Simulation summary

clean m-ZrO2(-111), surface Zr atom (bonded to 6 O, and to Cl of the adsorbate; 0.8 Å below the adsorbate-free surface's top heavy atom; one of 2 alike) beside reacted SiMe3Cl (split into C3H9Si (on O) and Cl (on Zr)), coverage 0.75 per nm² by r²SCAN ΔSCF on r²SCAN+rVV10 geometries (remark: its lab check passed, but had no case like this; other products may be lower; less sure for a transition metal in a compound) → binding energy offset of the zirconium 3d5/2 photoemission peak from the substrate's own peak -0.04 eV, initial-state contribution to the Zr 3d5/2 core-level shift relative to the substrate peak -0.13 eV, final-state contribution to the Zr 3d5/2 core-level shift relative to the substrate peak 0.09 eV